Computed values

rev-vdW-DF2//r2SCAN+rVV10 gives the etch step (*CH2)2(*O)SiF + HF(g) + H2O(g) → (*CH2)2SiF2 + *OH + H2O(g) (HF breaking the Si-O back bond, with H2O as the proton's relay; CH2 in place of two of the site's O neighbours) on (101) surface of α-cristobalite SiO2 with a single-silanol density of 4.9 nm⁻² (cell area 1.63 nm²) (remark: not checked against measurements) a co-adsorption energy of both molecules before reaction (negative if bound) of -1.32 eV, a reaction energy (from the separated reactants to the separated products) of 0.03 eV, a reaction energy (from the separated reactants to the separated products, at the best site found) of -0.12 eV and a reaction energy (from the separated reactants to the adsorbed products, before desorption) of -0.61 eV.